Simulation summary

compound	symmetry	system	theory	E_form [eV]
La4RhO7	No. 12	neutral La interstitial, 36-site supercell, all Δμ = 0 relative to the elemental phases	SevenNet-l3i5 (machine-learned potential)	-0.58